Crystal, Case, Theory, Remark, Surface-normal component of the infrared intensity per cell [km/mol]
H-terminated Si(110) (apart from the reaction site), "band of the bend of SiH bonded to Ge and two Si (2 modes per cell) at the reacting site after the step Cl* + H* → HCl(g) (at two bonded surface atoms (Ge-Cl and Ge-H)), 1.3 nm² cell", r2SCAN+rVV10, "not checked against measurements; this method's intensities are noisy on Si and Ge, and weak ones by twofold or more; the product may have lower forms", 1.8
α-cristobalite SiO2(101) with 4.9 single silanols per nm², "band of the O-H stretch of weakly hydrogen-bonded OH bonded to Si (one mode per cell) at the reacting site after the step O-H* + SiH3(NiPr2) → O-SiH3* + HNiPr2, 1.6 nm² cell", DFT-PBEsol, not checked against measurements; the product may have lower forms, 0.1